Computed values

* CuMgOF2 [P1]: DFT (r2SCAN) net spin moment 0.00 μB per atom
* Ga3ScO6 [Pna21]: DFT (r2SCAN) net spin moment 0.00 μB per atom
* Ni2Pd7Te [C2/m]: DFT (r2SCAN) (remark: the magnetic order is undecided) net spin moment 0.00 μB per atom
* OsZrB2 [Pnma]: DFT (r2SCAN) net spin moment 0.00 μB per atom
* InCo2Ti2 [P4/mbm]: DFT (r2SCAN) net spin moment 0.00 μB per atom
* Sr9Ni3O14 [Pmmm]: DFT (r2SCAN) (remark: the magnetic order is undecided) net spin moment 0.08 μB per atom
* TiSrO2 [P4mm]: r2SCAN+U net spin moment 0.00 μB per atom
* Ta2Fe3Co [R-3m]: DFT (r2SCAN) (remark: the magnetic order is undecided) net spin moment 0.00 μB per atom
* WCr2Se5 [C2/m]: r2SCAN+rVV10 net spin moment 0.00 μB per atom
* BeCN2 [Pnma]: DFT (r2SCAN) net spin moment 0.00 μB per atom
* IrTiInO5 [Pmc21]: r2SCAN+U net spin moment 0.00 μB per atom
* Ta3N4 [Cmmm]: DFT (r2SCAN) net spin moment 0.00 μB per atom